DFT results

Crystal; Case; Functional; Remark; Energy change on dissociation at 0 K [eV]
gas-phase dissociation PtMe2(PMe3)⁻ → PtMe(PMe3) + CH3⁻; -; ωB97M-V//ωB97X-D3(BJ); not checked against measurements; 2.63
gas-phase dissociation MgCl(NEtMe)⁻ → Mg(NEtMe) + Cl⁻; -; ωB97M-V//ωB97X-D3(BJ); not checked against measurements; 1.93
Fe(CO)4(PF3)⁺ → Fe(CO)3(PF3)⁺ + CO (gas phase); -; ωB97M-V//ωB97X-D3(BJ); "not checked against measurements; far from the other functionals; the double hybrid and the other functionals disagree; a ground state's spin is unsure"; 1.11
gas-phase dissociation Ti(NMe2)3(O2CH)⁻ → Ti(NMe2)2(O2CH)⁻ + NMe2; -; ωB97M-V//ωB97X-D3(BJ); "not checked against measurements; a ground state's spin is unsure"; 3.51
the gas-phase dissociation Co(CO)(NO)(NMe3)⁺ → Co(NO)(NMe3) + CO⁺; -; ωB97M-V//ωB97X-D3(BJ); "not checked against measurements; spin-contaminated"; 9.06
AsCl2(NiPr2)⁻(g) → AsCl(NiPr2)⁻(g) + Cl(g); -; ωB97M-V//ωB97X-D3(BJ); not checked against measurements; 3.16
the gas-phase dissociation Mg(OH)(hfac)⁺ → Mg(hfac) + OH⁺; hfac: hexafluoroacetylacetonato; ωB97M-V//ωB97X-D3(BJ); not checked against measurements; 8.04
the gas-phase dissociation ScCl2(NHtBu)⁻ → ScCl2⁻ + NHtBu; -; ωB97M-V//ωB97X-D3(BJ); not checked against measurements; 3.73
Cr(CO)5(PH3)⁺ → Cr(CO)4(PH3)⁺ + CO (gas phase); -; ωB97M-V//ωB97X-D3(BJ); "not checked against measurements; far from the other functionals; the double hybrid and the other functionals disagree; a ground state's spin is unsure"; 1.15
the gas-phase dissociation Ni(OH)(iPr-amd)⁺ → Ni(OH) + iPr-amd⁺ (rearranged); iPr-amd: N,N'-diisopropylacetamidinato; ωB97M-V//ωB97X-D3(BJ); "not checked against measurements; a ground state's spin is unsure"; 1.94
gas-phase dissociation PdCl2(cod)⁺ → PdCl2⁺ + cod; cod: 1,5-cyclooctadiene; ωB97M-V//ωB97X-D3(BJ); not checked against measurements; 4.68
gas-phase dissociation Ti(vinyl)(NMe2)3⁻ → Ti(vinyl)(NMe2)2⁻ (rearranged) + NMe2; -; ωB97M-V//ωB97X-D3(BJ); not checked against measurements; 3.63
gas-phase dissociation AsH2(hmds)⁻ (in loosely held pieces) → AsH(hmds) + H⁻; hmds: bis(trimethylsilyl)amido; ωB97M-V//ωB97X-D3(BJ); not checked against measurements; 2.18
gas-phase dissociation MnCp(CO)2(N2)⁺ → MnCp(CO)2⁺ + N2; -; ωB97M-V//ωB97X-D3(BJ); "not checked against measurements; the double hybrid and the other functionals disagree; a ground state's spin is unsure"; 0.42
gas-phase dissociation Co(CO)2(NO)(PMe3)⁺ → Co(CO)2(NO) + PMe3⁺; -; ωB97M-V//ωB97X-D3(BJ); "not checked against measurements; spin-contaminated"; 2.65
gas-phase dissociation VEt3(OH)⁺ → VEt2(OH) + C2H5⁺; -; ωB97M-V//ωB97X-D3(BJ); not checked against measurements; 3.02
the gas-phase dissociation La(SiMe3)Cl2⁻ (rearranged) → La(SiMe3)Cl + Cl⁻; -; ωB97M-V//ωB97X-D3(BJ); not checked against measurements; 3.19
gas-phase dissociation PtCpMe3⁻ (rearranged) → PtCpMe2⁻ + CH3; -; ωB97M-V//ωB97X-D3(BJ); not checked against measurements; 0.91
gas-phase dissociation MnCp(CO)2(NCMe)⁻ (in loosely held pieces) → MnCp(CO)2⁻ + MeCN; NCMe: acetonitrile; ωB97M-V//ωB97X-D3(BJ); "not checked against measurements; the double hybrid and the other functionals disagree; the ion may have a lower form"; 0.52
the gas-phase dissociation NbF5(py)⁺ → NbF4(py)⁺ + F; py: pyridine; ωB97M-V//ωB97X-D3(BJ); not checked against measurements; 1.99
gas-phase dissociation MnCp(CO)2(PF3)⁻ → MnCp(CO)2⁻ + PF3; -; ωB97M-V//ωB97X-D3(BJ); "not checked against measurements; the double hybrid and the other functionals disagree"; 0.95